Calculated properties

zinc-blende InP in F-43m, N on P's site, neutral, 1e20 defects/cm³
functional: HSE06 (partly with r2SCAN force constants) + T-matrix and Boltzmann transport
remark: the same calculation in r2SCAN missed its lab check
κL reduction at room temperature: 35 %
excess thermal resistivity at room temperature: 7.4 m K/kW

zincblende SiC, point defect Zn_Si, charge -2, no free-carrier scattering, 1e20 defects/cm³
functional: HSE06 (partly with r2SCAN force constants) + T-matrix and Boltzmann transport
remark: the same calculation in r2SCAN missed its lab check on dopants that give free carriers; the defect's scattering is probably a little low; may not be converged in the phonon mesh
κL reduction at room temperature: 54 %
excess thermal resistivity at room temperature: 2.2 m K/kW